First-principles data

Within optB88-vdW, Si incorporated on the N sublattice (site 1 of 2) in boron nitride (BN) (P-6m2) (substituted fraction x = 1/24) is found to have a total spin moment m$_{s}$ of the cell of 1 μB and a largest local magnetic moment (spin contribution) of 0.232 μB.
Within PBE+D3(BJ), a neutral Al vacancy in a sheet of AlN (32-atom cell) is found to have a total spin moment m$_{s}$ of the cell of 3 μB and a largest local magnetic moment (spin contribution) of 0.942 μB.
I incorporated on the Se sublattice (site 6 of 6) in MoWSe$_{3}$Te (P3m1) (x_I = 16.7%) was studied in LDA (remark: doubtful), where its total spin moment m$_{s}$ of the cell equals 0.000 μB and its largest local magnetic moment (spin contribution) equals 0.000 μB.
Within LDA, Ti substituting for Al (site 3 of 4) in InGaAl4N6 (P3m1) (1 in 16) (remark: doubtful: the moment doesn't fit the electron count, so bands are partly filled on this k-mesh) is found to have a total spin moment m$_{s}$ of the cell of 0.762 μB and a largest local magnetic moment (spin contribution) of 0.489 μB.
N incorporated on the O sublattice in tetragonal hafnium dioxide (12.5% N-doped, under +1% (001) epitaxial strain) was studied in PBE, where its total spin moment m$_{s}$ of the cell equals 1 μB and its largest local magnetic moment (spin contribution) equals 0.504 μB.
Within r²SCAN, a neutral Hf vacancy in ordered Hf$_{0.5}$Zr$_{0.5}$O$_{2}$ (I4$_{1}$/a) (supercell of 24 atoms) is found to have a total spin moment m$_{s}$ of the cell of 4 μB and a largest local magnetic moment (spin contribution) of 0.669 μB.
As substituting for Te in Li3SbTe4 (P-43m) (1 in 16) was studied in PBEsol, where its total spin moment m$_{s}$ of the cell equals 1 μB and its largest local magnetic moment (spin contribution) equals 0.240 μB.
Cu incorporated on the Mg sublattice in ordered Mg$_{0.25}$Zn$_{0.75}$O (P3m1) (substituted fraction x = 1/4) was studied in LAK, where its total spin moment m$_{s}$ of the cell equals 1 μB and its largest local magnetic moment (spin contribution) equals 0.716 μB.
Within PBE, N incorporated on the O sublattice (site 2 of 10) in VTa$_{3}$O$_{10}$ (Pm) (x_N = 5%) is found to have a total spin moment m$_{s}$ of the cell of 1 μB and a largest local magnetic moment (spin contribution) of 0.537 μB.
I incorporated on the Se sublattice in antifluorite lithium selenide (substituted fraction x = 1/16) was studied in LDA (remark: doubtful), where its total spin moment m$_{s}$ of the cell equals 0.066 μB and its largest local magnetic moment (spin contribution) equals 0.001 μB.
Vanadium incorporated on the Zr sublattice (site 3 of 3) in ZrSiC$_{2}$ (P3m1) (x_V = 11.1%) was studied in PBE (remark: doubtful), where its total spin moment m$_{s}$ of the cell equals 0.252 μB and its largest local magnetic moment (spin contribution) equals 0.104 μB.
Ga substituting for Si in 2H-SiC (P63mc) (1 in 18) was studied in PBE (remark: doubtful), where its total spin moment m$_{s}$ of the cell equals 0.244 μB and its largest local magnetic moment (spin contribution) equals 0.013 μB.
Within AM05, Ga incorporated on the Be sublattice in BeNaSb (P6$_{3}$/mmc) (-1.6% (0001) epitaxial strain, dopant fraction 1/8) (remark: doubtful) is found to have a total spin moment m$_{s}$ of the cell of 0.194 μB and a largest local magnetic moment (spin contribution) of 0.026 μB.
Bi incorporated on the Mo sublattice (site 1 of 3) in Mo$_{3}$WSe$_{2}$Te$_{6}$ (P3m1) (substituted fraction x = 1/9) was studied in LDA (remark: doubtful), where its total spin moment m$_{s}$ of the cell equals 0.004 μB and its largest local magnetic moment (spin contribution) equals 0.002 μB.
Within LDA, Zn substituting for Al in CsAlO2 (Fd-3m) (1 in 8) is found to have a total spin moment m$_{s}$ of the cell of 1 μB and a largest local magnetic moment (spin contribution) of 0.151 μB.
A neutral Na vacancy in Na4Li2MnCl8 (I4/mmm) (30-atom cell) was studied in PBE, where its total spin moment m$_{s}$ of the cell equals 9 μB and its largest local magnetic moment (spin contribution) equals 3.919 μB.
Within LDA, N substituting for O (site 2 of 4) in Mg7ZnO8 (Cmmm) (1 in 16) is found to have a total spin moment m$_{s}$ of the cell of 0.932 μB and a largest local magnetic moment (spin contribution) of 0.277 μB.
Neutral F at an interstitial site in α-tellurium dioxide (supercell of 24 atoms) was studied in r²SCAN, where its total spin moment m$_{s}$ of the cell equals 1 μB and its largest local magnetic moment (spin contribution) equals 0.236 μB.
Within LDA, a neutral P vacancy in nickel thiophosphate (NiPS$_{3}$) (C2/m) (supercell of 30 atoms) (remark: doubtful: the moment doesn't fit the electron count, so bands are partly filled on this k-mesh) is found to have a total spin moment m$_{s}$ of the cell of 2.613 μB and a largest local magnetic moment (spin contribution) of 0.493 μB.
A neutral O vacancy (next to 2 Hf and 1 V) in VTiHf$_{2}$O$_{8}$ (P1) (supercell of 36 atoms) was studied in PBEsol (remark: doubtful: it relaxed to a cell whose proportions differ from the given one's by over 8%), where its total spin moment m$_{s}$ of the cell equals 3 μB and its largest local magnetic moment (spin contribution) equals 0.986 μB.
Within PBEsol, a neutral Mg vacancy (site 3 of 3) in Mg5ZnO6 (Cmmm) (24-atom cell) (remark: doubtful: the moment doesn't fit the electron count, so bands are partly filled on this k-mesh) is found to have a total spin moment m$_{s}$ of the cell of 1.874 μB and a largest local magnetic moment (spin contribution) of 0.199 μB.
Within PBE, Co incorporated on the Mn sublattice in Ni$_{2}$FeMn (P4/mmm) (x_Co = 25%) is found to have a total spin moment m$_{s}$ of the cell of 27.27 μB.
A substitutional N atom in a sheet of carbon (C) (biaxial strain ε$_{∥}$ = +1.5%, N doping level 3.12%) was studied in HSE06 (remark: doubtful), where its total spin moment m$_{s}$ of the cell equals 1 μB.
Within PBEsol, Sn incorporated on the As sublattice in c-boron arsenide (substituted fraction x = 1/27) (remark: doubtful) is found to have a total spin moment m$_{s}$ of the cell of 0.266 μB and a largest local magnetic moment (spin contribution) of 0.017 μB.
Within r²SCAN, N incorporated on the O sublattice (site 3 of 4) in W$_{2}$GaCuO$_{8}$ (P2) (x_N = 6.25%) is found to have a total spin moment m$_{s}$ of the cell of 1 μB and a largest local magnetic moment (spin contribution) of 0.462 μB.
P incorporated on the S sublattice (next to 1 Ca and 3 Cd) in Ca$_{2}$HgCdS$_{4}$ (P3m1) (x_P = 25%) was studied in PBE (remark: doubtful), where its total spin moment m$_{s}$ of the cell equals 0.184 μB and its largest local magnetic moment (spin contribution) equals 0.094 μB.
Cd incorporated on the Sc sublattice (site 1 of 2) in InAlSc$_{4}$N$_{6}$ (C2/m) (substituted fraction x = 1/8) was studied in r2SCAN+rVV10, where its total spin moment m$_{s}$ of the cell equals 1 μB and its largest local magnetic moment (spin contribution) equals 0.186 μB.
In incorporated on the Si sublattice (site 2 of 2) in ordered Si$_{2.5}$Ge$_{0.5}$N$_{4}$ (I-4) (x_In = 10%) was studied in r²SCAN, where its total spin moment m$_{s}$ of the cell equals 1 μB and its largest local magnetic moment (spin contribution) equals 0.085 μB.
Se incorporated on the P sublattice in a sheet of PbPTe$_{3}$ (substituted fraction x = 1/6) was studied in PBEsol (remark: doubtful: the moment doesn't fit the electron count, so bands are partly filled on this k-mesh), where its total spin moment m$_{s}$ of the cell equals 0.502 μB and its largest local magnetic moment (spin contribution) equals 0.051 μB.
Within PBEsol, Bi incorporated on the Ge sublattice in ordered Ge$_{0.5}$Si$_{0.5}$O$_{2}$ (C222$_{1}$) (substituted fraction x = 1/4) is found to have a total spin moment m$_{s}$ of the cell of 1 μB and a largest local magnetic moment (spin contribution) of 0.234 μB.
A neutral Zn vacancy in ordered Mg$_{0.75}$Zn$_{0.25}$O (Pm-3m) (supercell of 32 atoms) was studied in r2SCAN+D3(BJ), where its total spin moment m$_{s}$ of the cell equals 2 μB and its largest local magnetic moment (spin contribution) equals 0.138 μB.
Neutral interstitial O in VTi$_{2}$HfO$_{8}$ (P2/m) (supercell of 24 atoms) was studied in PBEsol, where its total spin moment m$_{s}$ of the cell equals 1.999 μB and its largest local magnetic moment (spin contribution) equals 0.943 μB.